First-principles data

With r²SCAN+rVV10, we obtain for HfCl4 adsorbed on a full inhibitor layer of acetic acid (bound by AcOH + OH* → C2H3O2* + H2O; 5.4 per nm²), less one molecule per cell, on a-Al₂O₃ (7.2 OH/nm²) (simulation cell cross-section 1.11 nm²) (remark: one patch of a glass that a learned potential made; the reference layer relaxed to a lower form; the slab has a lower form) a d(Cl_ads–H_surf), shortest of 2.18 Å, a closest Hf···O contact, Hf of the molecule to O of an inhibitor of 2.12 Å, a height of the precursor Hf atom above the topmost heavy atom of the undisturbed layer of -0.4 Å and a Bader net charge of the adsorbate of -0.11 e.
Calculations on dichlorobis(cyclopentadienyl)hafnium adsorbed on amorphous SiO2 with 4.1 OH per nm² (1.45 nm² cell) with r²SCAN+rVV10 (remark: one patch of a glass that a learned potential made; the reference surface relaxed to a lower form; the slab has a lower form) yield a d(Cl_ads–H_surf), shortest of 2.09 Å and a Bader net charge of the adsorbate of 0.07 e.
Calculations on MoCl5 adsorbed on a full inhibitor layer of aniline (bound by aniline + OH* → C6H6N* + H2O; 3.9 per nm²), less one molecule per cell, on amorphous Ta2O5 with 4.7 OH per nm² (1.27 nm² cell) with r²SCAN+rVV10 (remark: one patch of a glass that a learned potential made; the adsorbed precursor is ionized, so this holds only at about one per cell; the slab has a lower form) yield a d(Cl_ads–H_surf), shortest of 1.96 Å, a height of the precursor Mo atom above the topmost heavy atom of the undisturbed layer of 1.1 Å and a Bader net charge of the adsorbate of -0.67 e.
Calculations on MoCl5 adsorbed on a full inhibitor layer of trimethoxy(propyl)silane (bound by Si(nPr)(OMe)3 + H* → SiC5H13O2* + CH4O; 1.8 per nm²), less one molecule per cell, on TiN(111) capped by 1 ML O in the next-layer N positions, with one in three O bearing H (simulation cell cross-section 1.62 nm²) with r²SCAN+rVV10 (remark: the adsorbed precursor is ionized, so this holds only at about one per cell) yield a d(Cl_ads–H_surf), shortest of 1.92 Å, a height of the precursor Mo atom above the topmost heavy atom of the undisturbed layer of 0.1 Å and a Bader net charge of the adsorbate of -0.82 e.
Calculations on HfCl4 adsorbed on a full inhibitor layer of pyridine (bound by pyridine + H* → C5H6N*; 1.4 per nm²) on amorphous TiO2 with 4.1 OH per nm² (1.46 nm² cell) with r²SCAN+rVV10 (remark: one patch of a glass that a learned potential made; the reference layer relaxed to a lower form) yield a d(Cl_ads–H_surf), shortest of 2.52 Å, a d(Cl_ads–Ti_surf), shortest of 2.90 Å, a d(Hf_ads–O_surf), shortest of 2.06 Å, a height of the precursor Hf atom above the topmost heavy atom of the undisturbed layer of -0.2 Å and a Bader net charge of the adsorbate of -0.12 e.
Calculations on dichlorobis(cyclopentadienyl)hafnium adsorbed on a full inhibitor layer of acetylacetone (enol) (bound by Hacac + NH2* → C5H7O2* + NH3; 3.4 per nm²), less one molecule per cell, on a-Si₃N₄ with an areal density of 4.3 per nm² for NH₂ and 4.3 per nm² for NH (simulation cell cross-section 1.16 nm²) with r²SCAN+rVV10 (remark: one patch of a glass that a learned potential made; the slab has a lower form) yield a d(Cl_ads–H_surf), shortest of 2.59 Å, a height of the precursor Hf atom above the topmost heavy atom of the undisturbed layer of 1.1 Å and a Bader net charge of the adsorbate of 0.00 e.
With r²SCAN+rVV10, we obtain for HfCl4 adsorbed on a full inhibitor layer of ethanethiol (bound by EtSH + OH* → C2H5S* + H2O; 3.3 per nm²) on a-HfO₂ (6.7 OH/nm²) (simulation cell cross-section 1.19 nm²) (remark: one patch of a glass that a learned potential made) a d(Cl_ads–H_surf), shortest of 2.19 Å, a d(Hf_ads–O_surf), shortest of 2.50 Å, a closest Hf···S contact, Hf of the molecule to S of an inhibitor of 2.61 Å, a height of the precursor Hf atom above the topmost heavy atom of the undisturbed layer of -0.4 Å and a Bader net charge of the adsorbate of -0.16 e.
With r²SCAN+rVV10, we obtain for MoOCl4 adsorbed on OH/4H-SiC(0001) (one OH on every first-layer Si) (simulation cell cross-section 0.98 nm²) (remark: an electron probably moves on adsorption; on the hexagonally stacked one of this polytype's two terraces) a d(Cl_ads–H_surf), shortest of 2.60 Å and a Bader net charge of the adsorbate of -0.09 e.
With r²SCAN+rVV10, we obtain for HfCl4 adsorbed on a full inhibitor layer of acetic acid (bound by AcOH + OH* → C2H3O2* + H2O; 3.8 per nm²), less one molecule per cell, on non-crystalline RuO₂ skin on Ru(0001) carrying 3.8 OH groups per nm² (native oxide of ruthenium, modelled) (simulation cell cross-section 1.57 nm²) (remark: a better pose may have been missed; one patch of a glass that a learned potential made; the reference layer relaxed to a lower form) a d(Cl_ads–H_surf), shortest of 2.48 Å, a d(Cl_ads–Ru_surf), shortest of 2.44 Å, a d(Hf_ads–O_surf), shortest of 1.97 Å, a height of the precursor Hf atom above the topmost heavy atom of the undisturbed layer of -1.4 Å and a Bader net charge of the adsorbate of 0.00 e.
With r²SCAN+rVV10, we obtain for HfCl4 adsorbed on a full inhibitor layer of aniline (bound by aniline + OH* → C6H6N* + H2O; 4.2 per nm²), less one molecule per cell, on native copper oxide modeled as Cu₂O(100) with 5.6 bridging OH nm⁻² (simulation cell cross-section 1.43 nm²) a d(Cl_ads–H_surf), shortest of 2.36 Å, a closest Hf···C contact, Hf of the molecule to C of an inhibitor of 2.82 Å, a d(Hf_ads–O_surf), shortest of 2.27 Å, a height of the precursor Hf atom above the topmost heavy atom of the undisturbed layer of -1.8 Å and a Bader net charge of the adsorbate of -0.14 e.
Calculations on HfCl4 adsorbed on a full inhibitor layer of butanethiol (bound by BuSH + OH* → C4H9S* + H2O; 5.2 per nm²), less one molecule per cell, on a-InGaZnO₄ (6.9 OH/nm²) (simulation cell cross-section 1.16 nm²) with r²SCAN+rVV10 (remark: one patch of a glass that a learned potential made; the slab has a lower form) yield a d(Cl_ads–H_surf), shortest of 2.19 Å, a d(Hf_ads–O_surf), shortest of 2.05 Å, a height of the precursor Hf atom above the topmost heavy atom of the undisturbed layer of -2.6 Å and a Bader net charge of the adsorbate of -0.12 e.